DFT results

According to r2SCAN+rVV10, GeO (P4/nmm) (under 1 GPa) (remark: without LO-TO splitting) has a highest zone-center phonon frequency of 526 cm⁻¹. At the PBEsol level, MgZnO2 (R-3m) (remark: without LO-TO splitting) shows a highest zone-center phonon frequency of 535 cm⁻¹.